{"formula": "Al1 F1 N2 O6", "sg": "P4bm", "xc": "r²SCAN+rVV10", "magnetization M [μB/atom]": 0.00}
{"formula": "AgAlTi2O6", "sg": "C2/m", "xc": "DFT (r2SCAN)", "formation energy per atom [eV/atom]": -2.82}
{"formula": "TaFe3", "sg": "R-3m", "xc": "DFT (r2SCAN)", "formation energy per atom [eV/atom]": 0.01}
{"formula": "Br2 Se4", "sg": "C2", "xc": "r²SCAN+rVV10", "volume per atom [Å^3/atom]": 29.0}
{"formula": "Mo4O3(PO4)2", "sg": "P-1", "xc": "r²SCAN+U", "max. atomic moment [μ_B]": 1.74, "saturation magnetization [T]": 0.00}
{"formula": "ordered MgSe0.6S0.4", "sg": "C2", "xc": "r²SCAN+rVV10", "theoretical energy band gap [eV]": 3.53}
{"formula": "CuGaMoO5", "sg": "Pbca", "xc": "DFT (r2SCAN)", "magnetization M [μB/atom]": 0.00}
{"formula": "lithium nickel dioxide (LiNiO2)", "sg": "C2/m", "xc": "r²SCAN+U", "modulus of rigidity (G) [GPa]": 92, "elastic modulus (E) [GPa]": 231}
{"formula": "AcRuO3", "sg": "Pm-3m", "xc": "DFT (r2SCAN)", "theoretical energy band gap [eV]": 0.00}
{"formula": "Fe2 O4 Pb1", "sg": "Ama2", "xc": "hybrid DFT (HSE06)", "formation energy per atom [eV/atom]": -1.55}
{"formula": "Al2 Fe1 Ru1", "sg": "Fm-3m", "case": "double counting: fixed, bands: r2scan, kelvin: 600", "xc": "r²SCAN+DMFT at 600 K with a fixed double counting, paramagnetic", "paramagnetic DMFT band gap [eV]": 0.0}
{"formula": "Cs4 Pb8 Sn1", "sg": "I4mm", "xc": "r²SCAN+rVV10", "ρ_calc [g cm⁻³]": 6.55, "E_hull (compound itself excluded from the hull) [meV/atom]": 15, "cohesive energy E_c [eV/atom]": 2.71}
{"formula": "Al2 La1 V1", "sg": "Cmcm", "xc": "DFT (r2SCAN)", "max. atomic moment [μ_B]": 2.57, "saturation magnetization [T]": 0.51, "absolute spin polarisation at the Fermi level [%]": 65, "energy of the lowest non-ferromagnetic order relative to the ferromagnetic state [meV per magnetic atom]": 25}
{"formula": "BaHgSnTe4", "sg": "Fdd2", "case": "(120) surface", "xc": "r²SCAN+rVV10", "remark": "may be polar", "surface energy σ [J/m²]": 0.43}
{"formula": "(110)-oriented O6 Tc1 Ti2 surface", "sg": "Pnnm", "xc": "DFT (r2SCAN)", "surface energy σ [J/m²]": 1.24}
{"formula": "Sb3 Si2", "sg": "P-3m1", "xc": "r²SCAN+rVV10", "formation energy per atom [eV/atom]": 0.07}
{"formula": "Li1 N2 P1", "sg": "I-42d", "case": "temperature: 300", "xc": "Boltzmann equation in r²SCAN", "mean κ_lat at T = 300 K obtained by solving the phonon Boltzmann equation with r2SCAN force constants [W/m-K]": 44.52, "lowest directional κ_L at 300 K (r2SCAN, phonon BTE) [W/m-K]": 43.21, "r2SCAN Boltzmann-transport lattice thermal conductivity anisotropy (highest/lowest direction) at 300 K": 1.09, "⟨Γ/ω⟩ (phonon BTE, r2SCAN, 300 K) [%]": 0.50, "coherence fraction κ_C/(κ_P + κ_C) at 300 K from r2SCAN BTE calculations [%]": 1.00}
{"formula": "Cu1 O2 Y1", "sg": "P4/mmm", "xc": "DFT (r2SCAN)", "B_0 [GPa]": 164}
{"formula": "Cu1 Lu2 Mn1 O5", "sg": "P-6m2", "xc": "r²SCAN+U", "formation energy per atom [eV/atom]": -2.79}
{"formula": "Cr2 Ir3 Ti1", "sg": "I41/amd", "xc": "DFT (r2SCAN)", "magnetization M [μB/atom]": 0.00}
{"formula": "Au2RuO3", "sg": "C2/m", "xc": "DFT (r2SCAN)", "theoretical minimum direct energy gap [eV]": 0.27}
{"formula": "Mo2 O6 Ta1", "sg": "P-421m", "xc": "r²SCAN+U", "stabilization energy of the best altermagnetic state over the best non-altermagnetic state [meV per magnetic atom]": -59.3}
{"formula": "B1 Co1 Nb1", "sg": "P-62m", "xc": "DFT (r2SCAN)", "theoretical energy band gap [eV]": 0.00}
{"formula": "(210)-oriented Bi1 Hf1 O6 Ta1 surface", "sg": "Pna21", "xc": "DFT (r2SCAN)", "surface energy σ [J/m²]": 0.89}